When GaPt10Ir2Mn3 in P4mm, No. 99 (middle pair) is calculated with DFT-LDA, the density of states within about 0.4 eV of the Fermi energy is 0.839 states/eV per atom, the spin polarization near the Fermi level is 34.71 %, the total spin moment per cell is 11.23 μB and the maximum atom-resolved spin moment is 3.593 μB.